First-principles data

Task: estimate the DD-PBE0 on HSE06 geometries result for Zr on La's site next to interstitial H in hexagonal La2O3 (P-3m1) (charge +1, spin 1/2, about C1 symmetry, nucleus: La with 7 O at 2.33 to 2.94 Å and 1 H at 2.71 Å, 2.71 Å from the atom with the most spin) (remark: hardly checked against measurements for such a metal; this charge is never the stable one; the isotropic part lacks core polarization).
Answer: isotropic hyperfine constant a_iso of ¹³⁹La 43.9 MHz and lanthanum-139 axial hyperfine parameter b (with A∥ = a + 2b) 7.12 MHz

Task: estimate the DD-PBE0 on HSE06 geometries result for substitutional lanthanum on the aluminum site neighboring the oxygen vacancy (La(Al)–V(O)) in corundum (aluminum(III) oxide) (charge -1, spin 1/2, about C1 symmetry, nucleus: La with 9 O at 2.21 to 3.03 Å, part of the defect and with the most spin) (remark: hardly checked against measurements for such a metal; the orbital term is left out, and may be large; the isotropic part lacks core polarization).
Answer: isotropic hyperfine constant a_iso of ¹³⁹La -26.7 MHz and lanthanum-139 axial hyperfine parameter b (with A∥ = a + 2b) 26.9 MHz

Task: estimate the DD-PBE0 on HSE06 geometries result for substitutional lanthanum on the hafnium site neighboring substitutional tungsten on the hafnium site (La(Hf)–W(Hf)) in ordered Hf0.5Zr0.5O2 (Pc) (polar orthorhombic phase, Hf and Zr in alternate (001) planes, charge -2, spin 3/2, about C1 symmetry, nucleus: La with 8 O at 2.23 to 3.00 Å, part of the defect, 3.44 Å from the atom with the most spin) (remark: hardly checked against measurements for such a metal; the isotropic part lacks core polarization).
Answer: isotropic hyperfine constant a_iso of ¹³⁹La -0.88 MHz and lanthanum-139 axial hyperfine parameter b (with A∥ = a + 2b) -0.18 MHz